First-principles data

With HSE06, we obtain for the Au(Si) defect in 3C-carborundum (3C polytype, charge +1, spin 1, about C1 symmetry, nucleus: C with 4 Si at 1.88 to 1.89 Å, 6.38 Å from the atom with the most spin) (remark: the ground state is unsure) a smallest-magnitude principal value of the ¹³C hyperfine tensor of 4.63 MHz, an A(¹³C) principal value (second largest in magnitude) of 4.66 MHz, a largest-magnitude principal value of the ¹³C hyperfine tensor of 9.87 MHz and a core-polarization contribution to the ¹³C isotropic hyperfine coupling constant of -1.75 MHz.